First-principles data

- Mn2Se3 (R-3c, #167), same cell size and shape as Mn2S3: revTPSS D(E) averaged from about 0.2 eV below to about 0.2 eV above E_F 0.630 states/eV per atom, largest atomic spin magnetic moment 1.701 Bohr magnetons
- CoFePt6 (I4/mmm, #139): DFT (r2SCAN) (remark: doubtful: it includes the strain energy of another functional's geometry) enthalpy of formation -0.20 eV per atom
- K2BaSi4 (Ima2): PET-OMat-S (machine-learned potential) enthalpy of formation -0.16 eV per atom
- tricobalt carbide (Co3C) (Pnma, #62): DFT-LDA (remark: doubtful: it includes the strain energy of another functional's geometry) enthalpy of formation 0.02 eV per atom [measured: formation enthalpy 16.511 kJ/mol (298 K)]